Computed values

compound, space group, system, method, result
BeCu2GeSe4, I-42m, -, PET-OMAD-S (machine-learned potential), shear modulus (Hill average) 33.59 GPa; Young's modulus (Hill average) 86.96 GPa; elastic constant C11 96.82 GPa; elastic constant C12 54.94 GPa; elastic constant C13 56.73 GPa; elastic constant C33 104.0 GPa
Co3CuMo3, "R3m, rhombohedral", at 4 gigapascals, EAM (force field), volume 13.5 Å³ per atom